Simulation summary

| formula | symmetry | theory | result |
|---|---|---|---|
| Sc₃Mn₂IrSnGe₂ | Amm2 | rMS-RPBEl | electronic density of states near the Fermi level (within about 0.2 eV) 0.532 states/eV per atom; DOS spin polarization near EF -19.19 %; maximum site-projected spin moment 3.235 μB |
| TiSnS₂Se₂ | P-3m1 | HSE06 | calculated band-gap energy 0.59 eV |